{"formula": "Zr5Ag2H8", "sg": "I4/mmm", "case": "(107) surface", "xc": "DFT (PBEsol)", "work function [eV]": 4.12}
{"formula": "Mn3Rh4PdAgIn3", "sg": "No. 119", "case": "(100)-oriented surface", "xc": "DFT (r2SCAN)", "work function [eV]": 4.34}
{"formula": "CsNi20N4", "sg": "Cmmm", "case": "(010) surface", "xc": "RPBE", "work function [eV]": 1.04}
{"formula": "Lu4Pd3", "sg": "I4/mmm", "case": "(112) surface", "xc": "r2SCAN+rVV10", "work function [eV]": 3.31}
{"formula": "Zr3H5", "sg": "No. 12", "case": "(13-1)-oriented surface", "xc": "DFT (r2SCAN)", "work function [eV]": 3.84}
{"formula": "Y2W5O2", "sg": "No. 139", "case": "(109)-oriented surface", "xc": "r2SCAN+rVV10", "work function [eV]": 4.24}
{"formula": "CaLaRu2Ge2", "sg": "Pmma", "case": "(001) surface", "xc": "DFT (r2SCAN)", "work function [eV]": 2.19}
{"formula": "Cr2RhPt2", "sg": "No. 139", "case": "(001)-oriented surface", "xc": "DFT (r2SCAN)", "work function [eV]": 5.01}
{"formula": "Nb3GaSi5", "sg": "P3121", "case": "(0001) surface", "xc": "DFT (r2SCAN)", "work function [eV]": 3.90}
{"formula": "ZrV26", "sg": "No. 229", "case": "(211)-oriented surface", "xc": "DFT (r2SCAN)", "work function [eV]": 3.96}
{"formula": "Cu2Al3", "sg": "No. 164", "case": "(11-20)-oriented surface", "xc": "DFT (r2SCAN)", "work function [eV]": 4.56}
{"formula": "Ti5C4O2", "sg": "No. 166", "case": "(0001)-oriented surface", "xc": "DFT (r2SCAN)", "work function [eV]": 5.98}
{"formula": "Rh2InGa", "sg": "No. 225", "case": "(221)-oriented surface", "xc": "r2SCAN+rVV10", "work function [eV]": 4.66}
{"formula": "Ni4ZnGa6Ge2", "sg": "No. 166", "case": "(0001)-oriented surface, spin-paired calculation", "xc": "DFT (r2SCAN)", "work function [eV]": 4.49}
{"formula": "AgMo6Te6", "sg": "No. 12", "case": "(20-1)-oriented surface", "xc": "r2SCAN+D4", "work function [eV]": 4.94}
{"formula": "K3Al12O4N10", "sg": "I-4m2", "case": "(001) surface", "xc": "r2SCAN+rVV10", "work function [eV]": 3.59}
{"formula": "TiGeSi", "sg": "No. 63", "case": "(151)-oriented surface", "xc": "DFT (r2SCAN)", "work function [eV]": 4.47}
{"formula": "ScNi4In", "sg": "F-43m", "case": "(110) surface, no spin", "xc": "DFT (r2SCAN)", "work function [eV]": 4.15}
{"formula": "TaNb2O6", "sg": "No. 113", "case": "(110)-oriented surface", "xc": "DFT (r2SCAN)", "work function [eV]": 3.66}
{"formula": "Cs2Cu7Sb2", "sg": "No. 150", "case": "(0001)-oriented surface", "xc": "r2SCAN+rVV10", "work function [eV]": 2.32}
{"formula": "LuPa3N4", "sg": "No. 129", "case": "(110)-oriented surface", "xc": "DFT (PBEsol)", "work function [eV]": 2.28}
{"formula": "NbMoAs2S4", "sg": "No. 14", "case": "(001)-oriented surface", "xc": "DFT (r2SCAN)", "work function [eV]": 6.23}
{"formula": "La3CBi", "sg": "No. 62", "case": "(102)-oriented surface", "xc": "DFT (r2SCAN)", "work function [eV]": 3.07}
{"formula": "ZrZnGa2", "sg": "No. 139", "case": "(114)-oriented surface", "xc": "DFT (r2SCAN)", "work function [eV]": 4.10}